Computed values

HSE06 run on rhombohedral YNi4SnAl2 (space group #166) finished: lowest zone-centre optic mode frequency (negative when imaginary) = 83.62 cm⁻¹
PET-OMAD-S+D3(BJ) (machine-learned potential) run on tetragonal CHN (space group #107), at a pressure of 4 GPa finished: lowest zone-centre optic mode frequency (negative when imaginary) = 287.3 cm⁻¹
MACE-MPA-0 (machine-learned potential) run on Mo2CoPt2CuAl2 (space group P-4m2) finished: lowest zone-centre optic mode frequency (negative when imaginary) = -107.2 cm⁻¹
EAM (force field) run on tetragonal Ti3Cu5Al2 (space group #123) finished: lowest zone-centre optic mode frequency (negative when imaginary) = 56.16 cm⁻¹
PBEsol run on Cd3WN4 (space group I-42m) finished: lowest zone-centre optic mode frequency (negative when imaginary) = 86.62 cm⁻¹
MACE-MPA-0 (machine-learned potential) run on orthorhombic Ti3NiGe2Si2 (space group #25) finished: lowest zone-centre optic mode frequency (negative when imaginary) = 34.26 cm⁻¹
PBEsol run on tetragonal Pb2OSe (space group #129) finished: lowest zone-centre optic mode frequency (negative when imaginary) = -77.84 cm⁻¹
PBEsol run on Rb2TeCl4Br2 (space group I4/mmm) finished: lowest zone-centre optic mode frequency (negative when imaginary) = -30.53 cm⁻¹, one-third of the trace of the high-frequency dielectric tensor = 3.683, static refractive index n(0) averaged over directions = 1.919, birefringence (ne − no) = 0.117
LDA run on tetragonal RuNi2Ga (space group #123) finished: lowest zone-centre optic mode frequency (negative when imaginary) = 120.4 cm⁻¹
MACE-MPA-0 (machine-learned potential) run on tetragonal Li2CP2 (space group #139) (remark: doubtful: it relaxed to a cell whose proportions differ from the given one's by over 8%) finished: lowest zone-centre optic mode frequency (negative when imaginary) = 97.84 cm⁻¹
PET-OMat-S (machine-learned potential) run on Y3Lu3Zn2N2 (space group R-3m) finished: lowest zone-centre optic mode frequency (negative when imaginary) = -57.33 cm⁻¹
MACE-MPA-0 (machine-learned potential) run on tetragonal Ti5Ta4Cu (space group #123) finished: lowest zone-centre optic mode frequency (negative when imaginary) = 38.73 cm⁻¹
r2SCAN run on tetragonal CaMg2Ge2 (space group #139) finished: lowest zone-centre optic mode frequency (negative when imaginary) = 85.75 cm⁻¹
MACE-MPA-0 (machine-learned potential) run on monoclinic Co4Ni3Ru (space group #10) finished: lowest zone-centre optic mode frequency (negative when imaginary) = 97.12 cm⁻¹
PET-OMat-S (machine-learned potential) run on tetragonal ScPt5As (space group #123) finished: lowest zone-centre optic mode frequency (negative when imaginary) = 77.02 cm⁻¹
MACE-MPA-0 (machine-learned potential) run on tetragonal magnesium titanium trioxide (space group #99) finished: lowest zone-centre optic mode frequency (negative when imaginary) = 114.1 cm⁻¹
MACE-MPA-0+D3(BJ) (machine-learned potential) run on orthorhombic Ge2HfSiO8 (space group #47) finished: lowest zone-centre optic mode frequency (negative when imaginary) = 91.31 cm⁻¹
GAM run on trigonal CaIrAlO6 (space group #163) finished: lowest zone-centre optic mode frequency (negative when imaginary) = 67.21 cm⁻¹
PET-OMat-S (machine-learned potential) run on rhombohedral HgSn4Se5 (space group #166) finished: lowest zone-centre optic mode frequency (negative when imaginary) = 22.35 cm⁻¹
PET-OMat-S (machine-learned potential) run on rhombohedral Co3Sn2AgIn2 (space group #160) finished: lowest zone-centre optic mode frequency (negative when imaginary) = 60.10 cm⁻¹
rVV10 run on CrTeBr (space group C2/m) finished: lowest zone-centre optic mode frequency (negative when imaginary) = 73.27 cm⁻¹
PET-OMat-S (machine-learned potential) run on trigonal PtAg2CuAl4 (space group #156) finished: lowest zone-centre optic mode frequency (negative when imaginary) = 15.82 cm⁻¹
PBEsol run on orthorhombic ordered SrCuSi0.5Ge1.5 (space group #38) finished: lowest zone-centre optic mode frequency (negative when imaginary) = 61.18 cm⁻¹
EAM (force field) run on Co2Cu5Ni5 (space group C2/m) finished: lowest zone-centre optic mode frequency (negative when imaginary) = 142.7 cm⁻¹
PET-OMat-S+D3(BJ) (machine-learned potential) run on monoclinic As4S2TeSeCl4 (space group #8) (remark: doubtful: it relaxed to a cell whose proportions differ from the given one's by over 8%) finished: lowest zone-centre optic mode frequency (negative when imaginary) = 23.57 cm⁻¹
LDA run on monoclinic BiSbSe3 (space group #12) finished: lowest zone-centre optic mode frequency (negative when imaginary) = -49.59 cm⁻¹
r2SCAN run on tetragonal thallium monotelluride (space group #140), lattice parameters set to TlSe values finished: lowest zone-centre optic mode frequency (negative when imaginary) = 26.64 cm⁻¹
PET-OMat-S (machine-learned potential) run on orthorhombic Nb2Ni5Al (space group #47) (remark: doubtful: it relaxed to a cell whose proportions differ from the given one's by over 8%) finished: lowest zone-centre optic mode frequency (negative when imaginary) = 34.68 cm⁻¹
rigid-ion Morse (force field) run on monoclinic ordered Sr0.2Ca0.8O (space group #12) finished: lowest zone-centre optic mode frequency (negative when imaginary) = 121.7 cm⁻¹
PET-OMat-S (machine-learned potential) run on triclinic CuBiS (space group #1) finished: lowest zone-centre optic mode frequency (negative when imaginary) = 32.31 cm⁻¹
LDA run on TaSSe, nanosheet finished: lowest zone-centre optic mode frequency (negative when imaginary) = 157.1 cm⁻¹
HSE06 run on tetragonal BaAuP (space group #119) finished: lowest zone-centre optic mode frequency (negative when imaginary) = 47.05 cm⁻¹